{"formula": "oxygen vacancy near the a-SiO2/a-InGaZnO4 interface", "case": "2.2 Å into the amorphous InGaZnO4 from interface 1, total charge +1, reaction: H in the O vacancy → the vacancy + H on a nearby anion", "xc": "HISS + transition-state theory with a kT/h prefactor", "remark": "one path at one site in one model; an end point may not be fully relaxed; may include a change elsewhere in the stack; the products have a lower arrangement; not checked against measurements", "log10 of the ZPE-corrected reverse rate constant in s⁻¹ at 125 °C": -2.8, "log10 of the ZPE-corrected reverse rate constant in s⁻¹ at 400 °C": 3.9}
{"formula": "hydroxylated ZrO2(-111) in the monoclinic phase, with 4.5 bridging OH/nm²", "case": "reaction MoCl5 → MoCl4* + Cl* at a full inhibitor layer of trimethoxy(propyl)silane (bound by Si(nPr)(OMe)3 + H* → SiC5H13O2* + CH4O; 2.3 per nm²), 1.33 nm² periodic slab, gas held at 10 Pa", "xc": "transition-state theory on optB88-vdW//r2SCAN+rVV10", "remark": "not checked against measurements; a higher saddle may lie on the way; a surface atom is drawn up, over an unknown barrier; from a constrained structure, not a true saddle; other bonds change too; with estimated vibrations", "log10(k_rev/s⁻¹) at 400 °C": -5.1}
{"formula": "amorphous indium zinc oxide with an atomic In:Zn ratio of 5:1", "case": "O atom (bonded to 4 In; 2.99 Å from the defect) at an O vacancy (charge 0; the missing O was bonded to 3 In and 1 Zn; nearest metals In at 1.8 Å, Zn at 2.4 Å, In at 2.6 Å, In at 2.7 Å and In at 3.0 Å)", "xc": "r²SCAN", "remark": "not checked against measurements; a learned potential made the glass; it may ionize in a larger cell; with the core hole its sign may differ", "initial-state contribution to the O 1s binding energy shift from the average over O atoms in the defect-free film [eV]": 0.52, "initial-state oxygen 1s core-electron binding energy minus that of the same atom without the defect [eV]": -0.10}
{"formula": "I-substituted Cu(111) (one host atom replaced in the top layer)", "case": "off-site relaxation of I", "xc": "r2SCAN+rVV10 on rescaled rev-vdW-DF2 geometries", "remark": "the same calculation in rev-vdW-DF2 missed its lab check on pure metals", "formation energy of substitutional I on the Cu site relative to HI(g) − 1/2 H2(g) and Cu(s) [eV]": -1.31, "energy change on moving the impurity to this site from an equivalent site 4.1 Å below the surface [eV]": -4.21}
{"formula": "amorphous SiO2 surface with OH at an areal density of 4.1 nm⁻²", "case": "C atom (in C8H18MoN2; bonded to N and 3 C; C-N 1.45 Å, C-C 1.53 Å) of the adsorbed product of the step O-H* + O-Mo(NtBu)2(NMe2)* → (O)2Mo(NtBu)2* + HNMe2 (earlier: Mo(NtBu)2(NMe2)2 binds at O-H and loses NMe2 as HNMe2), θ = 0.69 nm⁻²", "xc": "r2SCAN+rVV10", "remark": "one small patch, and a learned potential made the glass; the surface is metastable, as it has a lower form; the product may have lower forms", "height above the topmost non-hydrogen atom of the adsorbate-free surface [Å]": -0.1}
{"formula": "Ni2Si", "sg": "Pnma", "case": "free-standing 0.48 nm diameter [001] nanowire, 12 atoms per repeat, as Ni8Si4", "xc": "PBEsol on rescaled r2SCAN geometries", "remark": "functionals differ widely on its moments; its moments gain little, and may vanish with more k-points", "largest atomic moment, m_max [Bohr magnetons]": 0.00}
{"formula": "unsupported 5-cation-layer HfO2 (101) slab cleaved from the tetragonal P42/nmc phase", "case": "orientation given for a 3.6 × 3.6 × 5.2 Å bulk cell, each surface carrying 4 adsorbed HF per 45 Å²", "xc": "r2SCAN+rVV10", "remark": "the same calculation in HSE06 missed its lab check; it may have no barrier to the lower form; sensitive to the arrangement of H; only metastable; the k-mesh can miss a band edge", "IP (bulk VBM, higher-vacuum-level side) [eV]": 6.66, "ionisation energy I from bulk Ev at the face with lower E_vac [eV]": 6.61}
{"formula": "hydrogen-passivated Si(100)-2×1 surface with a single H on every dimer atom", "case": "Mo atom (in Cl2HMoO; bonded to O, H and 2 Cl, and to Si of the surface) of reacted MoO2Cl2 (split into Cl2HMoO (with H from the slab, on Si) and O (on Si)), θ = 0.85 nm⁻²", "xc": "r2SCAN+rVV10", "remark": "other products may be lower", "bond distance R(Mo–O) [Å]": 1.66, "bond distance R(Mo–H) [Å]": 1.70, "bond distance R(Mo–Cl) [Å]": 2.27, "adsorbate–substrate bond distance d(Mo–Si) [Å]": 2.54, "height above the topmost non-hydrogen atom of the adsorbate-free surface [Å]": 2.2}
{"formula": "gas-phase reaction Si(OCH3)3(CH2CH2CH3) + SiF(OSiH3)3 → SiF(OCH3)2(CH2CH2CH3) + Si(OCH3)(OSiH3)3", "case": "second reactant: a molecular model of a fluoride; surface modeled: silica", "xc": "transition-state theory with Eckart tunneling on ωB97M-V//ωB97X-D3(BJ)", "remark": "not checked against measurements; part of the path wasn't followed, so the barrier may be higher", "log10(k∞/k_coll) at 100 °C": -16.6, "log10(k∞/k_coll) at 200 °C": -14.9, "log10(k∞/k_coll) at 300 °C": -13.7, "log10(k∞/k_coll) at 400 °C": -12.8}
{"formula": "hexagonal titanium aluminum carbide (Ti2AlC)", "sg": "#194", "case": "Co interstitial", "xc": "optB86b-vdW on r2SCAN geometries", "μ(Co) [Bohr magnetons]": 0.0}
{"formula": "gaseous TaCl(NMe2)4", "xc": "PBE0-D3(BJ)", "Ta-Cl internuclear separation (center-ligand) [Å]": 2.459, "smallest Ta-N interatomic distance, central atom to ligand [Å]": 1.959, "maximum Ta-N distance between the central atom and its ligands [Å]": 2.019, "partial charge on the central Ta from IAO population analysis [e]": 1.50, "QTAIM atomic charge q(Ta) at the central atom [e]": 2.67}
{"formula": "O_i in a-InGaZnO4", "case": "at a site where it rests at charge 0 as a peroxide ion, with O bonded to Ga at 1.95 Å, In at 2.29 Å, and O bonded to Ga at 1.90 Å, Zn at 1.97 Å, Fermi level at the conduction band minimum, against ½O2", "xc": "HISS", "remark": "a learned potential made the glass; not checked against measurements, and a related check on crystals missed; one site in one model", "defect formation energy, q = 0 [eV]": 0.86, "defect formation energy, q = -2 [eV]": -1.84}
{"formula": "pristine TiN(100)", "case": "reaction acetone → C3H5O* + H* (by C-H scission, on the surface's metal atoms), cell footprint 1.16 nm²", "xc": "optB88-vdW//r2SCAN+rVV10", "remark": "r2SCAN+rVV10 missed its lab check on barriers", "activation barrier from the adsorbed state [eV]": 1.02, "transition-state energy referenced to the reactants at infinite separation [eV]": -0.13}
{"formula": "NH3 adsorbed on Mo(110) precovered with 3.6 Br per nm²", "case": "1.12 nm² cell", "xc": "rev-vdW-DF2", "shortest interfacial N–Mo bond, adsorbate N to surface Mo [Å]": 2.30, "longest nitrogen-hydrogen bond length in the adsorbate [Å]": 1.03}
{"formula": "gas-phase reaction ZnH(tBu) → ZnH + tBu", "xc": "a collision-limit estimate on r2SCAN-D4//PBE0-D3(BJ)", "remark": "not checked against measurements", "upper limit of log10 k∞ (k∞ in s⁻¹) at 200 °C": -5.6, "upper limit of log10 k∞ (k∞ in s⁻¹) at 300 °C": -1.4, "upper limit of log10 k∞ (k∞ in s⁻¹) at 400 °C": 1.5}
{"formula": "polar orthorhombic (Pca2_1) HfO2, Al on 6.25% of cation sites, compensating O vacancies on 1.56% of O sites, uncompensated O vacancies on 1.56% of O sites", "case": "zero pressure, single Hf30Al2O62 SQS realization, uniform (no nucleation or domain walls) switching through the tetragonal phase", "xc": "r2SCAN+rVV10", "remark": "not checked against measurements; the tetragonal structure is distorted", "ferroelectric switching energy barrier [meV per formula unit]": 81.3, "reaction energy of polarization switching, E_final − E_initial, without dopant rearrangement [meV per formula unit]": 57.4, "Ps along c (ΔP/2) [μC cm⁻²]": 51.5}
{"formula": "β-ZrF4(100) slab", "case": "ligand transfer F* + TiCl4 → Cl* + TiFCl3, which hands Cl to a top Zr atom (originally bonded to 6 F), simulation cell with a 1.54 nm² cross-section parallel to the surface", "xc": "r2SCAN+rVV10", "ΔZPE_ads (before reaction) [eV]": 0.05, "ZPVE correction to ΔE_rxn (separated products relative to separated reactants) [eV]": 0.00}
{"formula": "reaction Al(CH3CH(CH3)O)(N(CH3)2)2* → Al(N(CH3)2)2* + CH3CH(CH3)O* on Al-terminated γ-TiAl(110)", "xc": "r2SCAN+rVV10//rev-vdW-DF2", "remark": "the same calculation in rev-vdW-DF2 missed its lab check; the slab's lower magnetic state isn't used", "ETS − EIS, with the adsorbed reactant as initial state [eV]": 0.87, "transition-state energy relative to the gas-phase reactant [eV]": -2.49}
{"formula": "α-Al2O3", "sg": "R-3c", "case": "P on O's site, net spin 1 μB at charge +2 and 0 μB at charge +1, in a metastable form at charge +1", "xc": "HSE06", "remark": "one charge is never the lowest (negative U); such values missed their lab check", "energy released on relaxing charge state +2 from the equilibrium geometry of charge state +1 to its own [eV]": 1.39, "S (q = +2, from the q = +1 geometry)": 27, "effective phonon frequency ħΩ for charge state +2 in the +2/+1 configuration coordinate diagram [meV]": 42, "energy released on relaxing charge state +1 from the equilibrium geometry of charge state +2 to its own [eV]": 1.56, "S (q = +1, from the q = +2 geometry)": 31, "effective phonon frequency ħΩ for charge state +1 in the +2/+1 configuration coordinate diagram [meV]": 43}
{"formula": "an isolated pair of neutral Ar and Ga atoms", "case": "lowest electronic state found, relative to the separate atoms", "xc": "scalar-relativistic ωB97M-V", "remark": "not checked against measurements", "pair potential V(r) at r = 0.2 Å [eV]": 10440.1, "pair potential V(r) at r = 0.25 Å [eV]": 6423.2, "pair potential V(r) at r = 0.3 Å [eV]": 4139.8, "pair potential V(r) at r = 0.35 Å [eV]": 2804.9, "pair potential V(r) at r = 0.4 Å [eV]": 1990.6, "pair potential V(r) at r = 0.45 Å [eV]": 1464.3}
{"formula": "the reaction BOC(CH3)(CHC(CH3)(O))* → acac* + B* on Ni(111)", "case": "acac: acetylacetonate", "xc": "RPBE//rev-vdW-DF2", "remark": "not checked against measurements", "ΔEr (each adsorbed species calculated separately) [eV]": 1.19}
{"formula": "W", "sg": "Im-3m", "case": "Hf on W's site at the top of the slip by 1/2[11-1] on (112)", "xc": "r²SCAN", "Q_Bader(Hf), site nearest the fault plane [e]": 1.28, "d_min(Hf–X) at the site nearest the fault plane, X = any neighboring atom [Å]": 2.777, "Q_Bader(Hf), far from the fault [e]": 1.30, "distance between Hf and its closest neighboring atom, far from the fault [Å]": 2.786, "relaxation volume at a bulk-like site far from the fault plane [Å^3]": 3.6}
{"formula": "gas-phase dissociative ionization e⁻ + Ti(iPr)Cl3 → TiCl3 + iPr⁺ + 2 e⁻", "xc": "B2GP-PLYP-D3(BJ)//ωB97X-D3(BJ)", "remark": "not checked against measurements", "thermodynamic threshold (T = 0 K) [eV]": 9.52}
{"formula": "anatase TiO2 co-doped with 1 Sc and 1 P on Ti sites per 8 formula units", "case": "stress-free Cm phase, most stable arrangement tested, ideal anatase frame with a ≤ b", "xc": "LDA", "remark": "the same calculation in r2SCAN+rVV10 missed its lab check", "soft-mode wavenumber along a [cm^-1]": 254, "frequency of the soft mode polarized along b [cm^-1]": 301, "soft phonon frequency for polarization along c [cm^-1]": 246, "ratio of the soft-mode dielectric strength to the ionic permittivity along a": 0.25, "relative contribution of the soft mode to the lattice dielectric constant along b": 0.22, "soft-mode fraction of the ionic dielectric constant along c": 0.13}